Calculated properties

[transition-state theory on r2SCAN+rVV10 (no better than guessing on published processes)] bare copper(111) versus amorphous TiO2, OH coverage 4.1 nm⁻², initial uptake of Hf(NO3)4 with no inhibitor, precursor at 10 Pa (remark: this method missed its lab check on sticking probabilities; first steps on ideal surfaces, not a film's selectivity; one patch of a glass that a learned potential made; this approach missed its lab check on selectivity; uptake on Cu(111) may be too high): log10 of the uptake rate ratio of Cu(111) to TiO2 at 150 °C = 0.0, log10 of the uptake rate ratio of Cu(111) to TiO2 at 250 °C = 0.3, log10 of the uptake rate ratio of Cu(111) to TiO2 at 350 °C = 0.4